Simulation summary

PBEsol predicts that rhombohedral AlZnScO₄ (R3m) (-3.6% uniaxial strain parallel to [0001]) has a lowest zone-center optical phonon frequency (negative if imaginary) of 109.9 cm-1, an average κL at 300 K of 13.13 W/(m·K), a κL (⊥ c, 300 K) of 15.86 W/(m·K), a κL along the c axis at 300 K of 7.675 W/(m·K) and an isotopically pure lattice thermal conductivity κ_pure at 300 K, averaged over x, y and z of 13.33 W/(m·K).
r2SCAN predicts that tetragonal AgTi₂ (I4/mmm) (-1% uniaxial strain parallel to [001]) (remark: without LO-TO splitting) has a highest-frequency Γ mode without LO–TO splitting of 298 cm-1.
Experimentally, PbTe (phase not stated) has a band gap of 0.32 eV (300 K, conduction band minimum at L). LAK gives PbTe (P63/mmc) a calculated band gap Eg of 0.63 eV.
PET-OMAD-S (machine-learned potential) predicts that cubic PdGe (P2₁3) (at 15 gigapascals) has a lowest zone-center optical phonon frequency (negative if imaginary) of 75.21 cm-1.
HSE06+D3(BJ) predicts that triclinic LiS₈ (P1̄) (at 3 gigapascals) (remark: without LO-TO splitting) has a highest-frequency Γ mode without LO–TO splitting of 751 cm-1.
In experiments on unstrained WO3 (rhombic, Pbcn), the density is 7.16 g/cm³. HSE06 gives orthorhombic WO₃ (Pbcn) (-0.5% uniaxial strain parallel to [100]) (remark: doubtful: the cells may differ in a second way, such as a distortion that only some of them made, so their differences needn't come from the stated change) a unit-cell parameter b of 7.741 angstrom, a c-axis lattice parameter of 7.611 angstrom, a mass density of 6.941 g cm⁻³, a shortest W–X distance (X in the first shell) of 1.758 angstrom and a longest W–neighbour distance in the first coordination sphere of 2.128 angstrom.
PBEsol predicts that trigonal CaSrLi₂As₂ (P3̄m1) (remark: doubtful) has a total (electronic + ionic) dielectric constant of 28.1.
HSE06 gives orthorhombic Ga₂GeO₅ (Cmcm) a calculated minimum vertical band gap of 4.786 eV.
r2SCAN predicts that trigonal Zr₂NbSiC₄ (P3m1) has a lowest zone-center optical phonon frequency (negative if imaginary) of 61.85 cm-1.
r2SCAN gives monoclinic LiNaH₄O₂BrI (Pm) (at 8 gigapascals) an atomic volume of 12.5 Å3/atom.
optB86b-vdW gives WF3 (C2/m) (+2.4% biaxial strain in the (001) plane, other dimensions held) a calculated band gap Eg of 0.57 eV.
PET-OMAD-S (machine-learned potential) gives GaVO4 (Cmcm) a GH of 57.57 GPa, an E_VRH of 144.6 GPa, a largest normal-mode wavenumber at the simulation cell's Brillouin-zone center of 941.8 cm-1, a ν (Hill average) of 0.256, a polycrystalline P-wave velocity of 6.286 km s⁻¹ and a transverse elastic wave velocity in the polycrystal of 3.599 km s⁻¹.
r2SCAN predicts that YWN3 (R3c) has a total (electronic + ionic) dielectric constant of 64.7.
PET-MAD-S 1.6 (machine-learned potential) predicts that Ag2CdGeSe2Te2 (C2) (-0.5% uniaxial strain along [010]) has an atomic volume of 29.2 Å3/atom.
When GaAgTe2 (chalcopyrite, I-42d) is measured, the band gap is 1.32 eV (300 K). r2SCAN gives tetragonal GaAgTe₂ (P4̄m2) (remark: doubtful: the gap is so narrow that the bands may be crossed or inverted) a calculated band gap Eg of 0.05 eV.
rev-vdW-DF2 gives tetragonal Sn₂Ag₂Sr (I4/mmm) a D(E) averaged from about 0.2 eV below to about 0.2 eV above EF of 0.347 states/eV per atom.
TM gives rhombohedral YAg₂NaCl₆ (R3̄) an atomic volume of 24.9 Å3/atom.
r2SCAN+rVV10 predicts that tetragonal NiCo₂Nb (P4/mmm) has an atomic volume of 11.8 Å3/atom.
LDA (VWN) predicts that monoclinic Cu₂AuPd₂ (C2/m) has a D(E) averaged from about 0.4 eV below to about 0.4 eV above EF of 0.473 states/eV per atom.
HSE06 predicts that Ba2Cd2Au4LiZn (C222) has a heat of formation of -0.52 eV/atom.
PBEsol predicts that tetragonal Mg₄Sb₂O (I4/mmm) (remark: without LO-TO splitting) has a highest-frequency Γ mode without LO–TO splitting of 354 cm-1.
PET-OMAD-S (machine-learned potential) gives tetragonal Zn₂RuHf₃ (P4/mmm) a B0 of 134 GPa.
Experimentally, unstrained ZnS (sphalerite, F-43m) has an electron mobility of 180 cm²/(V s) (298 K). Experimentally, unstrained ZnS (β, zincblende, F-43m) has a hole mobility of 10 cm²/(V s). PBEsol on HSE06 bands + spin-orbit coupling gives zinc-blende ZnS (F4̄3m) (-2% uniaxial strain parallel to [001]) a directionally averaged electron mobility at 300 K of 447.6 cm² V⁻¹ s⁻¹, a longitudinal electron mobility (parallel to stress, 300 K) of 446.1 cm² V⁻¹ s⁻¹, a mean electron mobility transverse to the applied stress at 300 K of 448.3 cm² V⁻¹ s⁻¹, a hole mobility μh at 300 K (averaged over directions) of 57.62 cm² V⁻¹ s⁻¹, a hole mobility parallel to the applied stress at 300 K of 69.00 cm² V⁻¹ s⁻¹ and a mean transverse hole mobility μh (⊥ loading axis, T = 300 K) of 51.93 cm² V⁻¹ s⁻¹.
HSE06+D3 gives CH4 (C2/c) (at 8 GPa) a calculated minimum vertical band gap of 10.02 eV.